Simulation summary

When Ti3AlB8 (space group P6/mmm, #191) is calculated with DFT (r2SCAN), the calculated density is 4.18 g/cm³, the cohesive energy of the solid is 6.42 eV per atom and the density of states at the Fermi energy is 0.171 per eV per atom.